Computed values

r2SCAN on r2SCAN+rVV10 geometries run on a free-standing (101) film of 8 cation layers cut from polar orthorhombic (Pca21) ZrO2, polar axis c, bare (remark: not checked against measurements; it may have no barrier to the lower form; only metastable) finished: vacuum-level shift on going from the negatively to the positively polarised face = -1.67 eV
r2SCAN+rVV10 run on a free-standing (001) film of 6 cation layers cut from polar orthorhombic (Pca21) Hf0.5Zr0.5O2, polar axis c, Hf and Zr in alternate planes, in-plane lattice relaxed, with areas as cut, with 1 × (OH⁻ added on the positive face and H⁺ added on the negative face) per 26 Å² cell (remark: not checked against measurements; sensitive to the arrangement of H) finished: vacuum-level shift on going from the negatively to the positively polarised face = 0.18 eV
r2SCAN on r2SCAN+rVV10 geometries run on a free-standing (101) film of 8 cation layers cut from polar orthorhombic (Pca21) HfO2, polar axis c, with 3 × (O replaced by 2 F) on each face per 36 Å² cell (remark: not checked against measurements; it may have no barrier to the lower form; only metastable) finished: vacuum-level shift on going from the negatively to the positively polarised face = -1.59 eV